Computed values

1. indium gallium oxide (amorphous, 3 In per 1 Ga), In atom (with a share of the trapped electrons; neighbours O at 2.20, 2.24 and 2.30 Å; nearest metal In at 2.89 Å; 1.87 Å from the defect) at an O vacancy (charge 0; the missing O was bonded to 4 In; nearest metals In at 1.9 Å, In at 2.1 Å, In at 2.3 Å, In at 3.0 Å and Ga at 3.2 Å): LAK on r²SCAN geometries (remark: such values missed their lab check, which had only other elements; a learned potential made the glass; it may ionize in a larger cell) ¹¹⁵In NMR quadrupolar coupling parameter C_Q -370 MHz, quadrupolar asymmetry parameter ηQ 0.33
2. InGaZnO4 (amorphous, quench rate = 270 K/ps), In atom (bonded to 5 O; 3.14 Å from the defect) at an O vacancy (charge +2; the missing O was bonded to 1 In, 1 Ga and 1 Zn; nearest metals In at 2.6 Å, Zn at 2.7 Å, Zn at 2.8 Å, Ga at 2.9 Å and In at 3.1 Å): r²SCAN (remark: such values missed their lab check, which had only other elements; a learned potential made the glass; includes a lasting rearrangement of the glass) ¹¹⁵In NMR quadrupolar coupling parameter C_Q 205 MHz, quadrupolar asymmetry parameter ηQ 0.73